DFT results

Rb2CuAuBr6 in No. 139 was studied in r2SCAN+rVV10, where its computed energy gap equals 0.29 eV.
Within r2SCAN with spin–orbit coupling, Y2ZnPtO6 in No. 14 is found to have a VB spin splitting of 0.00 meV, an α (VB spin splitting) of 0.00 eV Å, a CB spin splitting of 0.00 meV and a conduction band spin splitting parameter αc of 0.00 eV Å.
Zr3Rh4Zn in R-3m was studied in r2SCAN, where its imaginary part of the interband dielectric function at 0.5 eV equals 51, its imaginary part of the interband dielectric function at 0.75 eV equals 27, its imaginary part of the interband dielectric function at 1 eV equals 18, its imaginary part of the interband dielectric function at 1.25 eV equals 17, its imaginary part of the interband dielectric function at 1.5 eV equals 15 and its imaginary part of the interband dielectric function at 2 eV equals 13.
Tm5V2O12 in C2/m was studied in r2SCAN+U, where its effective mass of holes in the b direction equals 3.6 m_e and its m* of holes at 3° from the c-axis equals 40 m_e.
Within HSE06, AcFePdH6 in No. 187 is found to have a computed energy gap of 0.00 eV.
Within r2SCAN+U, Li3Ni2CoO6 in No. 12 is found to have an effective electron mass in the c direction of 1.9 m_e, an electron effective mass along the b axis of 2.7 m_e and a conduction-band effective mass along the bc-plane normal of 39 m_e.
Ag5Te4 in No. 2 was studied in r2SCAN, where its density of states at the Fermi energy equals 0.30 per eV per atom.
Na3Mn2ZrSe6 in No. 12 was studied in r2SCAN, where its computed band gap in the semiconducting spin channel equals 1.55 eV.
MgHfB4 in No. 71 was studied in r2SCAN, where its unscreened Drude plasma energy equals 4.65 eV, its lowest principal unscreened plasma frequency equals 4.38 eV, its energy of the lowest-lying plasmon equals 20.94 eV, its solar absorptance αs (opaque) equals 52 %, its visible light transmittance of a 10 nm film equals 33 % and its width of the hyperbolic frequency range equals 0.00 eV.
Within r2SCAN, Ti5ON4 in No. 71 is found to have a C44 of 140 GPa, a C55 of 221 GPa and a C66 of 149 GPa.
Ca4Ta2O9 in No. 14 was studied in r2SCAN shifted to the HSE06 gap, where its 589 nm refractive index for polarization 22° off the c-axis equals 1.98, its index of refraction at 12° to the a-axis for a wavelength of 589 nm equals 2.00 and its refractive index at 589 nm for light polarized along b equals 2.02.
Cu3Zn3(AsO4)4 in No. 14 was studied in r2SCAN+U, where its As–O nearest-neighbor distance equals 1.65 Å, its Zn–O nearest-neighbor distance equals 1.90 Å and its Cu–O nearest-neighbor distance equals 1.91 Å.
La4SiAsS2 in P2/m was studied in r2SCAN+rVV10, where its average QTAIM charge of La equals 1.62 e, its average QTAIM charge of Si equals -1.85 e, its average QTAIM charge of As equals -1.73 e and its average QTAIM charge of S equals -1.46 e.
Within r2SCAN+rVV10 shifted to the HSE06 gap, Ba2MgSb2 in No. 36 is found to have a long-wavelength limit of the optical refractive index n∞ of 2.96, an electronic part of the relative permittivity (εel) of 8.78, a real part of the complex refractive index at 589 nm of 3.91, an optical anisotropy Δn in the long-wavelength limit of 0.058, an optical birefringence at 589 nm of 0.221 and an absorption threshold for vertical transitions at α = 1 μm⁻¹ of 1.49 eV.
Within r2SCAN+U, AgMgCrCl6 in No. 163 is found to have a valence band effective density of states Nv at 300 K of 2.1e+20 cm⁻³, an energy offset ΔE to the next same-spin valence band of 0.00 eV and a depth of the opposite-spin valence-band top below the VBM of 0.03 eV.
Within r2SCAN, Ti2Ta4Nb5 in No. 2 is found to have a Bader volume averaged over Ti sites of 12.0 Å3, a Bader volume averaged over Ta sites of 20.2 Å3 and a Bader volume averaged over Nb sites of 18.3 Å3.